Computed values

We ran r2SCAN+rVV10 on zinc- and hafnium-codoped wurtzite GaN, with 8.33% and 8.33% of cation sites occupied, respectively ((0001) film biaxially strained by -2%, one Ga40Zn4Hf4N48 SQS, P reversal in 48 f.u., lowest path found, path unconstrained) and found that its transition-state cell volume normalized per cation site is 23.26 Å3, its c/a ratio at the transition state is 1.710 and its calculated band gap Eg (at the transition state) is 2.0 eV.

When Hf0.5Zr0.5O2 (polar orthorhombic, No. 29) doped with Al and P on 3.12% and 3.12% of the cation sites respectively (no applied stress, one quasirandom Hf15Zr15AlPO64 supercell, lowest-energy route found for polarity inversion of 32 f.u., path unconstrained) is calculated with r2SCAN+rVV10 (remark: the saddle is unconfirmed), the transition-state cell volume normalized per cation site is 33.40 Å3 and the calculated band gap Eg (at the transition state) is 4.5 eV.

When polar orthorhombic (Pca21) HfO2 with Lu on 6.25% of the cation sites and compensating vacancies on 1.56% of the O sites (uniform switching with polar-spacer interchange, (001) film, ε_biax = 0%, one quasirandom Hf30Lu2O63 cell) is calculated with r2SCAN+rVV10, the transition-state cell volume normalized per cation site is 33.37 Å3 and the calculated band gap Eg (at the transition state) is 4.3 eV.

We ran r2SCAN+rVV10 on (Ca, Hf) co-doped layered hexagonal Al0.75Sc0.25N with 4.17% Ca and 4.17% Hf on the cation sites, layers held flat (stress-free, Al32Sc12Hf2Ca2N48 SQS supercell, one configuration) and found that its crystal volume per cation-sublattice site is 22.11 Å3 and its c/a is 1.251.